DFT results

amorphous form of InGaZnO4, H atom (neighbours Zn at 1.62 Å (which has 3 O), Ga at 1.68 Å (4 O); nearest O at 2.46 and 2.48 Å) at interstitial H (charge -1; as H on metal; nearest metals Zn at 1.6 Å, Ga at 1.7 Å, Zn at 3.0 Å, Zn at 3.2 Å and Ga at 3.3 Å) by HSE06 on r²SCAN geometries (remark: such values missed their lab check, which had only other elements; a learned potential made the glass; usually not the lowest form at this charge) → quadrupole coupling C_Q of ²H 0.081 MHz, field-gradient asymmetry η 0.39